Computed values

compound, symmetry, theory, C adsorption energy (BEEF-vdW) [eV], ΔE_CO* (BEEF-vdW) [eV], BEEF-vdW adsorption energy difference E_ads(C) − E_ads(CO) [eV]
ThInPo(001), I4/mmm, "BEEF-vdW, on RPBE's structures", 2.75, -0.57, 3.32